Computed values

decomposition of surface-bound MoHI3 to surface-bound MoI3 and hydrogen adatom on Mo(110) | r2SCAN+rVV10//rev-vdW-DF2 (remark: this method puts whole depositions too far uphill; a bond is so stretched that an adsorbate may be little more than its pieces) | reaction energy E_rxn, non-interacting separate adsorbates -0.15 eV
the reaction Rh(Cp)* + O* → Rh* + cyclo[CH(O)CHCHCHCH]* on Rh(111) | r2SCAN+rVV10//rev-vdW-DF2 (remark: this method puts whole depositions too far uphill; the slab's lower magnetic state isn't used) | reaction energy E_rxn, non-interacting separate adsorbates 1.12 eV
a-SiO2 with a surface OH coverage of 4.1 per nm², reaction O-H* + Hf(MeCp)2Me2 → O-Hf(MeCp)2Me* + CH4 (Hf(MeCp)2Me2 = dimethylbis(methylcyclopentadienyl)hafnium) at a full inhibitor layer of (dimethylamino)trimethylsilane (bound by SiMe3(NMe2) + H* → SiC3H9* + C2H7N; 2.8 per nm²), slab cell with a surface area of 1.45 nm² | ωB97M-V//r2SCAN+rVV10 (remark: not checked against measurements; a spectator ligand has slipped on or left its metal; one patch of a glass that a learned potential made; the slab has a lower form) | energy of the adsorbed products relative to the separated reactants 0.67 eV | reaction energy between isolated reactants and isolated products 0.44 eV
dissociation of adsorbed SiH3Cl into adsorbed SiH3 and adsorbed Cl on the Si-terminated (021) surface of C49-TiSi2 (indexed with a < c < b) | RPBE//rev-vdW-DF2 (remark: not checked against measurements) | reaction energy E_rxn, non-interacting separate adsorbates -1.02 eV